YbCoH3 [Pm-3m, cubic] was studied in r²SCAN, where its Yb 5d PDOS per atom integrated over occupied states equals 1.8, its ytterbium 5d band centre (filled states only, valence band top at zero) equals -5.48 eV, its Yb 4f PDOS per atom integrated over occupied states equals 13.8, its ytterbium 4f band centre (filled states only, valence band top at zero) equals -0.13 eV, its Co 3d PDOS per atom integrated over occupied states equals 7.9 and its cobalt 3d band centre (filled states only, valence band top at zero) equals -2.55 eV.
TaNb5Sb2 [P-4m2] was studied in r²SCAN, where its Sb 5p PDOS per atom integrated over occupied states equals 3.3 and its occupied Sb 5p band center relative to the Fermi level equals -4.28 eV.
Within r²SCAN, SrCu5Al7 [Imm2, orthorhombic] is found to have a Cu 3d PDOS per atom integrated over occupied states of 9.7, an occupied Cu 3d band center relative to the Fermi level of -3.78 eV, an Al 3p PDOS per atom integrated over occupied states of 2.5 and an occupied Al 3p band center relative to the Fermi level of -3.79 eV.
Sc3AuZn8 [R3m] was studied in r²SCAN, where its Sc 3d PDOS per atom integrated over occupied states equals 2.2, its occupied Sc 3d band center relative to the Fermi level equals -1.74 eV, its Au 5d PDOS per atom integrated over occupied states equals 9.7, its occupied Au 5d band center relative to the Fermi level equals -5.05 eV, its Zn 3d PDOS per atom integrated over occupied states equals 10 and its occupied Zn 3d band center relative to the Fermi level equals -7.74 eV.
Within r²SCAN+U, Na2MnGa2O6 [C2/m, monoclinic] is found to have an O 2p PDOS per atom integrated over occupied states of 5.0 and an oxygen 2p band centre (filled states only, valence band top at zero) of -2.09 eV.
Within r²SCAN+rVV10, C22H15NOS [P-1, triclinic] is found to have a N 2p PDOS per atom integrated over occupied states of 3.6, a nitrogen 2p band centre (filled states only, valence band top at zero) of -3.56 eV, a S 3p PDOS per atom integrated over occupied states of 3.8 and a sulfur 3p band centre (filled states only, valence band top at zero) of -4.04 eV.
LaPtAu [Pmma, orthorhombic] was studied in r²SCAN, where its Au 5d PDOS per atom integrated over occupied states equals 9.6 and its occupied Au 5d band center relative to the Fermi level equals -4.55 eV.
Hg2Mo5O16 [P2/c, monoclinic] was studied in r²SCAN, where its Hg 5d PDOS per atom integrated over occupied states equals 9.9, its mercury 5d band centre (filled states only, valence band top at zero) equals -4.68 eV, its Mo 4d PDOS per atom integrated over occupied states equals 3.4, its molybdenum 4d band centre (filled states only, valence band top at zero) equals -4.42 eV, its O 2p PDOS per atom integrated over occupied states equals 4.7 and its oxygen 2p band centre (filled states only, valence band top at zero) equals -2.87 eV.
CaAgIn [Imm2, orthorhombic] was studied in r²SCAN, where its Ag 4d PDOS per atom integrated over occupied states equals 9.8, its occupied Ag 4d band center relative to the Fermi level equals -4.94 eV, its In 5s PDOS per atom integrated over occupied states equals 1.5, its occupied In 5s band center relative to the Fermi level equals -5.50 eV, its In 5p PDOS per atom integrated over occupied states equals 3.0 and its occupied In 5p band center relative to the Fermi level equals -1.83 eV.
Ba2LaYS4 [P2/m, monoclinic] was studied in r²SCAN+rVV10, where its Ba 5p PDOS per atom integrated over occupied states equals 6.0, its occupied Ba 5p band center relative to the Fermi level equals -14.26 eV, its La 5d PDOS per atom integrated over occupied states equals 2.1, its La 4f PDOS per atom integrated over occupied states equals 0.2, its occupied La 4f band center relative to the Fermi level equals -3.16 eV and its Y 4d PDOS per atom integrated over occupied states equals 2.0.
Within r²SCAN+rVV10, RbZnIF2 [Cmcm, orthorhombic] is found to have a Rb 4p PDOS per atom integrated over occupied states of 6.0, a rubidium 4p band centre (filled states only, valence band top at zero) of -9.53 eV, a Zn 3d PDOS per atom integrated over occupied states of 10, a zinc 3d band centre (filled states only, valence band top at zero) of -5.14 eV, an I 5p PDOS per atom integrated over occupied states of 5.6 and an iodine 5p band centre (filled states only, valence band top at zero) of -0.90 eV.
Within r²SCAN, Mg6Ag5Al [Immm, orthorhombic] is found to have an Ag 4d PDOS per atom integrated over occupied states of 9.9, an occupied Ag 4d band center relative to the Fermi level of -5.48 eV, an Al 3p PDOS per atom integrated over occupied states of 3.5 and an occupied Al 3p band center relative to the Fermi level of -2.76 eV.
Within r²SCAN+rVV10, Ca6AlSb2 [P-62m, hexagonal] is found to have an Al 3p PDOS per atom integrated over occupied states of 3.9, an occupied Al 3p band center relative to the Fermi level of -1.28 eV, a Sb 5s PDOS per atom integrated over occupied states of 1.8, an occupied Sb 5s band center relative to the Fermi level of -9.65 eV, a Sb 5p PDOS per atom integrated over occupied states of 4.9 and an occupied Sb 5p band center relative to the Fermi level of -2.82 eV.
Within r²SCAN+rVV10, K5LiBi2 [P63/mmc] is found to have a K 3p PDOS per atom integrated over occupied states of 6.0, a potassium 3p band centre (filled states only, valence band top at zero) of -14.79 eV, a Bi 6s PDOS per atom integrated over occupied states of 1.8, a bismuth 6s band centre (filled states only, valence band top at zero) of -9.15 eV, a Bi 6p PDOS per atom integrated over occupied states of 4.7 and a bismuth 6p band centre (filled states only, valence band top at zero) of -0.50 eV.
MnPd2Pt8 [C2/m, monoclinic] was studied in r²SCAN, where its Mn 3d PDOS per atom integrated over occupied states equals 5.5, its occupied Mn 3d band center relative to the Fermi level equals -2.83 eV, its Pd 4d PDOS per atom integrated over occupied states equals 9.2, its occupied Pd 4d band center relative to the Fermi level equals -2.77 eV, its Pt 5d PDOS per atom integrated over occupied states equals 8.9 and its occupied Pt 5d band center relative to the Fermi level equals -3.35 eV.
Within r²SCAN, monoclinic yttrium oxide hydroxide is found to have an Y 4d PDOS per atom integrated over occupied states of 1.2, an yttrium 4d band centre (filled states only, valence band top at zero) of -2.22 eV, an O 2p PDOS per atom integrated over occupied states of 5.0, an oxygen 2p band centre (filled states only, valence band top at zero) of -2.06 eV, a H 1s PDOS per atom integrated over occupied states of 0.3 and a hydrogen 1s band centre (filled states only, valence band top at zero) of -5.81 eV.
Ni2PtSn [Fm-3m, cubic] was studied in r²SCAN, where its Ni 3d PDOS per atom integrated over occupied states equals 9.0, its occupied Ni 3d band center relative to the Fermi level equals -1.63 eV, its Pt 5d PDOS per atom integrated over occupied states equals 9.1, its occupied Pt 5d band center relative to the Fermi level equals -3.44 eV, its Sn 5s PDOS per atom integrated over occupied states equals 1.4 and its occupied Sn 5s band center relative to the Fermi level equals -8.74 eV.
Within r²SCAN+U, BaLaCrTiO6 [Pmma, orthorhombic] is found to have a Cr 3d PDOS per atom integrated over occupied states of 4.1, a chromium 3d band centre (filled states only, valence band top at zero) of -2.46 eV, a Ti 3d PDOS per atom integrated over occupied states of 1.9, a titanium 3d band centre (filled states only, valence band top at zero) of -4.22 eV, an O 2p PDOS per atom integrated over occupied states of 5.0 and an oxygen 2p band centre (filled states only, valence band top at zero) of -3.27 eV.
Within r²SCAN, V2NiSi2 [C2/m, monoclinic] is found to have a V 3d PDOS per atom integrated over occupied states of 4.0, an occupied V 3d band center relative to the Fermi level of -1.97 eV, a Ni 3d PDOS per atom integrated over occupied states of 8.9, an occupied Ni 3d band center relative to the Fermi level of -2.87 eV, a Si 3p PDOS per atom integrated over occupied states of 3.1 and an occupied Si 3p band center relative to the Fermi level of -4.32 eV.
Within r²SCAN, HfPtAg [P4/nmm, tetragonal] is found to have a Hf 5d PDOS per atom integrated over occupied states of 3.0, an occupied Hf 5d band center relative to the Fermi level of -3.08 eV, a Pt 5d PDOS per atom integrated over occupied states of 8.9, an occupied Pt 5d band center relative to the Fermi level of -3.77 eV, an Ag 4d PDOS per atom integrated over occupied states of 9.7 and an occupied Ag 4d band center relative to the Fermi level of -5.41 eV.
LiInMo2O8 (lithium indium double molybdate) [P21/c, monoclinic] was studied in r²SCAN, where its O 2p PDOS per atom integrated over occupied states equals 4.8 and its oxygen 2p band centre (filled states only, valence band top at zero) equals -1.74 eV.
Within r²SCAN, La4Au2N [I4/mmm, tetragonal] is found to have a La 5d PDOS per atom integrated over occupied states of 2.0, an occupied La 5d band center relative to the Fermi level of -1.82 eV, a La 4f PDOS per atom integrated over occupied states of 0.2, an occupied La 4f band center relative to the Fermi level of -2.13 eV, an Au 5d PDOS per atom integrated over occupied states of 9.5 and an occupied Au 5d band center relative to the Fermi level of -4.78 eV.
C25H28N2O12S2 [P1, triclinic] was studied in r²SCAN+rVV10, where its N 2p PDOS per atom integrated over occupied states equals 3.9, its nitrogen 2p band centre (filled states only, valence band top at zero) equals -4.78 eV, its S 3p PDOS per atom integrated over occupied states equals 1.5 and its sulfur 3p band centre (filled states only, valence band top at zero) equals -7.17 eV.
Cs2HgTaBr6 [Pmmn, orthorhombic] was studied in r²SCAN+rVV10, where its Cs 5p PDOS per atom integrated over occupied states equals 6.0, its cesium 5p band centre (filled states only, valence band top at zero) equals -9.00 eV, its Hg 5d PDOS per atom integrated over occupied states equals 10, its mercury 5d band centre (filled states only, valence band top at zero) equals -5.72 eV, its Ta 5d PDOS per atom integrated over occupied states equals 3.5 and its Br 4p PDOS per atom integrated over occupied states equals 5.5.